DD-PBE0 on HSE06 geometries run on diamond cubic elemental silicon (space group No. 227), B(Si)–Mn(i) center, charge +1, spin 5/2, about C3v symmetry, nucleus: Si with 1 B at 2.18 Å, 3 Si at 2.37 to 2.48 Å and 1 Mn at 2.60 Å, 2.6 Å from the atom with the most spin, mean of 3 alike finished: net spin on the atom (in its Voronoi cell) = 0.057 electrons
r2SCAN on HSE06 geometries run on 4H-carborundum, point defect Ti(i), 4H polytype, charge +3, spin 1/2, about Cs symmetry, nucleus: C with 4 Si at 1.91 to 2.13 Å and 1 Ti at 1.96 Å, 1.96 Å from the atom with the most spin (remark: a mean over unlike nuclei or directions) finished: net spin on the atom (in its Voronoi cell) = 0.027 electrons